## isolated neutral Zn–Pd diatomic system, lowest state found, impact parameter b = 0, vs. E$_{cm}$
scalar-relativistic r²SCAN results
remark: not checked against measurements
distance of closest approach (at 1 eV): 1.825 Å
distance of closest approach (at 3 eV): 1.723 Å
distance of closest approach (at 10 eV): 1.547 Å
distance of closest approach (at 30 eV): 1.339 Å
distance of closest approach (at 100 eV): 1.083 Å
distance of closest approach (at 300 eV): 0.843 Å

## amorphous Si2N2O with 1.7 NH2, 3.4 OH and 3.4 NH per nm², surface Si atom (bonded to O and 3 N; 2.1 Å below the surface's top heavy atom)
HSE06 ΔSCF on r²SCAN+rVV10 geometries results
remark: its lab check passed, but had no case like this; one small patch, and a learned potential made the glass; the surface is metastable, as it has a lower form
core-level Si 2p3/2 binding energy (from the vacuum level, calibrated to one measured line): 107.19 eV
core-level Si 2p3/2 binding-energy shift (relative to the substrate's own line): 0.49 eV

## tetragonal PbTiO3 in P4mm, Bi on Pb's site
r2SCAN results
distance from the Bi atom to its nearest neighbour, O (charge +1): 2.28 Å
displacement of the Bi atom from the lattice site (charge +1): 0.20 Å
distance from the Bi atom to its nearest neighbour, O (charge 0): 2.28 Å
displacement of the Bi atom from the lattice site (charge 0): 0.19 Å

## Σ19 (532)[-111] symmetric tilt grain boundary in fcc Ir
LAK + Landauer transport results
remark: the same calculation in r2SCAN missed its lab check
specific resistance: 0.681 fΩ m²
mean electron reflection probability: 57.2 %
Landauer conductance per area: 0.8410 ×10¹⁵ S/m²

## bare TiN(100), reaction RuCp2 → C10H9Ru* + H* (by C-H scission, with the H going to the surface's N; RuCp2 = bis(cyclopentadienyl)ruthenium) at a full inhibitor layer of aniline (bound by aniline → C6H6N* + ½ H2; 4.5 per nm²), less one molecule per cell,, 1.78 nm² cell, gas at 10 Pa
transition-state theory on rev-vdW-DF2//r²SCAN+rVV10 results
remark: not checked against measurements; the product can fall back, so it assumes a further step that takes 1 s; with estimated vibrations
log10 of the net rate per site in s⁻¹, ignoring competing reactions (150 °C): -26.9
log10 of the net rate per site in s⁻¹, ignoring competing reactions (250 °C): -23.8
log10 of the net rate per site in s⁻¹, ignoring competing reactions (350 °C): -21.9

## Zn/Ti co-substituted wurtzite AlN with cation-site fractions of 25% Zn and 25% Ti, relaxed lattice parameters and positions (zero stress), one Al$_{24}$Zn$_{12}$Ti$_{12}$N$_{48}$ SQS, no configurational averaging
r²SCAN+rVV10 results
longitudinal sound speed along c at open circuit: 8.35 km/s

## Si$_{0.5}$Ge$_{0.5}$(100)-(2×1), with one F on each dimer atom, etch step F(g) → F (on the site's own Ge), with none of the surface's bonds parted (the first reaction of F• near the Ge-Ge back bond of (*Ge)2GeF2; once the site has reacted with 1 F2), cell area 1.22 nm²
RPBE//r²SCAN+rVV10 results
remark: not checked against measurements; its electronic state is in doubt; one random arrangement of the alloy
reaction energy (from the separated reactants to the product): -3.00 eV

## Ru(CO)(PH$_3$)(g) dissociating to Ru(PH$_3$)(g) and CO(g)
B2GP-PLYP-D3(BJ)//ωB97X-D3(BJ) results
remark: not checked against measurements; a ground state's spin is unsure; a species has a lower, rearranged form
bond dissociation energy at 0 K: 2.30 eV

## bcc Mo Σ13 (431)[$\bar{1}$11] symmetric tilt grain boundary containing Sn, most compressed Mo substitutional site, solute coverage 1/1.01 nm⁻²
r2SCAN results
remark: this method missed its lab check
segregation energy from a substitutional site in bulk Mo (negative if bound): -0.21 eV

## gaseous Ir(N2)⁻, singlet, anion of: (dinitrogen)iridium
ωB97X-D3(BJ) results
remark: a ground state's spin is unsure
Ir-N distance (center to ligand): 1.760 Å

## N adatom on clean MgO(100), 0.71 adsorbates per nm²
RPBE-D3//r²SCAN+rVV10 results
remark: not checked against measurements
adsorption energy (negative if bound): -1.02 eV
adsorption energy (against half a free N2 molecule): 4.03 eV

## CF2 adsorbed on fluorinated monoclinic HfO2(-111), with 18.3 F per nm², coverage 0.76 per nm², intact
HSE06-D3//r²SCAN+rVV10 results
remark: not checked against measurements; the surface is metastable, as it has a lower form
adsorption energy (negative if bound): -0.88 eV

## gaseous RuH2Cl, name: chlorodihydridoruthenium
B2GP-PLYP-D3(BJ)//ωB97X-D3(BJ) results
remark: not checked against measurements; a species has a lower, rearranged form; a ground state's spin is unsure
adiabatic ionization energy (the cation is rearranged): 8.16 eV

## rutile TiO$_2$ supercell (8 formula units) with 1 La and 1 P substituting for Ti atoms, most stable of the configurations tested, unstressed P1 structure, axes as in ideal rutile with a ≤ b
LDA results
remark: not checked against measurements; the rutile cell is partly reconstructed
lattice constant a: 4.601 Å
lattice constant b: 5.353 Å
lattice constant c: 2.870 Å
volume per formula unit: 34.73 Å³
largest deviation of a cell angle from 90°: 10.1 degrees

## InGaZnO$_4$ in the amorphous phase, O atom (bonded to 2 In and 1 Ga; 3.59 Å from the defect) at an O vacancy holding two H (charge 0; as two H on metals; the missing O was bonded to 2 In and 1 Zn; nearest metals In at 2.0 Å, In at 2.4 Å, Zn at 3.2 Å, Ga at 3.3 Å and Ga at 3.6 Å)
HSE06 on r²SCAN geometries results
remark: such values missed their lab check; a learned potential made the glass
quadrupole coupling C_Q of ¹⁷O: 5.86 MHz

## shorted FeCAP made of (111)-oriented Pca21 Hf$_{0.5}$Zr$_{0.5}$O$_2$ and (0001)-oriented, nitrogen-terminated WN electrodes, ferroelectric: ordered alloy, 6 cation layers, single domain, electrodes: NiAs-type WN strained to the ferroelectric, interfaces: abrupt, polarization reference: cubic fluorite
LDA on r²SCAN+rVV10 geometries results
remark: not checked against measurements; an electrode reconstructed
out-of-plane electric field in the film (negative if it opposes the polarization): 3.8 MV/cm